Calculated properties

Ta2MnRu (P4/mmm), (110) surface, 4.3 Å film | LDA (VWN) | DOS near E_F (about ±0.2 eV) 0.940 states/eV per atom | maximum site-projected spin moment 0.000 μ_B
(010) Cu5 Sb1 surface (#12), 5.6 Å thick | r2SCAN | DOS near E_F (about ±0.2 eV) 0.306 states/eV per atom
(010) C4 Hf5 N1 surface (#71), 4.6 Å thick | optPBE-vdW | DOS near E_F (about ±0.2 eV) 0.299 states/eV per atom
(001) Cr1 Ir4 surface (#87), 3.8 Å thick | LDA+SOC | DOS near E_F (about ±0.2 eV) 1.685 states/eV per atom | maximum site-projected spin moment 2.610 μ_B | largest magnitude of the atomic orbital moment μ_L 0.021 μ_B
(10-10) Ni1 Pt1 Y1 surface (#189), 17.6 Å thick | r2SCAN | DOS near E_F (about ±0.2 eV) 0.616 states/eV per atom
Nb1 Ta3 V1 (#12) | HSE12s | DOS near E_F (about ±0.2 eV) 1.221 states/eV per atom
Fe2 Mn1 Ni2 Pd1, (110) thin film, about 7 Å thick, with platinum in place of the outermost manganese | mBEEF | DOS near E_F (about ±0.2 eV) 0.710 states/eV per atom | spin polarization around the Fermi energy -57.02 % | maximum site-projected spin moment 3.946 μ_B
(100) B2 Ti2 W1 surface (#127), 6.0 Å thick | LDA | DOS near E_F (about ±0.2 eV) 0.738 states/eV per atom
Y3PdAg2 (P4/mmm) | optB86b-vdW | DOS near E_F (about ±0.2 eV) 0.732 states/eV per atom
Hf1 Ni2 Ti1, (11-20) thin film, about 8 Å thick, orientation given in the ordered crystal's axes, with platinum in place of the outermost nickel | HSE06 | DOS near E_F (about ±0.2 eV) 0.478 states/eV per atom
Cd2 Ge2 Sr1 (#139) | rev-vdW-DF2 | DOS near E_F (about ±0.2 eV) 0.403 states/eV per atom
(0001) Bi1 Co3 La3 surface (#176), 10.6 Å thick | HSE06 | DOS near E_F (about ±0.2 eV) 0.276 states/eV per atom | spin polarization around the Fermi energy -54.45 % | maximum site-projected spin moment 1.938 μ_B
TaWN (P31m), (10-10) surface, 13.5 Å film | PBEsol | DOS near E_F (about ±0.2 eV) 0.580 states/eV per atom
C1 Se1 Ta2 Te1 (#156), atomically thin sheet, layer count 1 | r2SCAN | DOS near E_F (about ±0.2 eV) 0.188 states/eV per atom
(10-10) Al3 Au1 Pt2 Zr3 surface (#189), 17.7 Å thick | SOGGA | DOS near E_F (about ±0.2 eV) 0.582 states/eV per atom
Sc3SiSe, (100) film, about 15 Å thick (on the ordered crystal's own axes), with Fe for the outermost Sc | HSE06 | DOS near E_F (about ±0.2 eV) 0.367 states/eV per atom | spin polarization around the Fermi energy 13.72 % | maximum site-projected spin moment 2.607 μ_B
In5AlAs3Sb3 (Amm2), (110) surface, 8.2 Å film | PBEsol | DOS near E_F (about ±0.2 eV) 0.311 states/eV per atom
ScGeTe, (100) film, about 10 Å thick (on the ordered crystal's own axes), with Se for the outermost Te | HSE06 (remark: doubtful) | DOS near E_F (about ±0.2 eV) 0.258 states/eV per atom
(100) Fe1 Ir1 Si2 Y1 surface (#119), 6.0 Å thick | r2SCAN | DOS near E_F (about ±0.2 eV) 0.540 states/eV per atom | maximum site-projected spin moment 2.582 μ_B
Bi7 La3, (010) thin film, about 13 Å thick, with arsenic in place of the outermost bismuth | r2SCAN | DOS near E_F (about ±0.2 eV) 0.486 states/eV per atom
Cr1 Ta5 (#12) | r2SCAN | DOS near E_F (about ±0.2 eV) 1.149 states/eV per atom